Simulation summary

According to DFT (r2SCAN), Pb_{Pt} in Ni3Pt2Fe2 (I4/mmm) (site fraction 1/10) has an a-axis lattice constant of 2.668 Å, a length of lattice vector c of 25.07 Å, an average distance from the dopant site to its 12 nearest neighbors of 2.753 Å and a relative change in volume per atom of 1.772 %.